Simulation summary

r2SCAN+rVV10 on rescaled rev-vdW-DF2 geometries predicts that a layer of atomic H on the Mo(111) surface (15.5 H atoms per nm²) (remark: the same calculation in rev-vdW-DF2 missed its lab check on pure metals) has a mean adsorption energy per H atom (H taken from gaseous ½ H2, negative if exothermic) of -0.57 eV.